DFT results

HSE06 run on tetragonal Ba5Sb2OSe (space group P4/mmm) finished: heat of formation = -1.8 eV atom⁻¹
r2SCAN+D3(BJ) run on monoclinic PbCl4 (lead(IV) chloride) (space group C2/c), at 1.5 GPa finished: longest Cl bond length in the first coordination shell = 2.395 Å, volumetric strain = -11.00 %
HSE06 run on triclinic AuCuInGaTeSe3 (space group P1) (remark: doubtful: this method may have relaxed the cell to another structure than the given one) finished: theoretical energy gap = 0.8 eV
PET-OMat-S+D3(BJ) (machine-learned potential) run on cubic ordered Na0.5K0.5Br (space group Fm-3m) finished: heat of formation = -1.8 eV atom⁻¹
HSE06 run on WPt2 (space group Immm), +1% biaxial strain in the (001) plane finished: theoretical energy gap = 0.0 eV
GW (G0W0 from HSE06) run on clausthalite (lead selenide) finished: theoretical minimum direct band gap = 0.937 eV; vs measured: smallest direct gap = 0.29 eV (rocksalt, 300 K, direct)
r2SCAN run on cubic Ca2BrF3 (space group Pn-3m) finished: ρ = 3.253 g/cm^3, mean nearest-neighbour distance = 2.620 Å, length of lattice vector a = 6.051 Å, mean F–neighbor distance (4 nearest neighbors) = 2.620 Å, mean Br–neighbor distance (4 nearest neighbors) = 2.620 Å
HISS run on orthorhombic CdHg3STe3 (space group Amm2) finished: electron effective mass m* = 0.05 m₀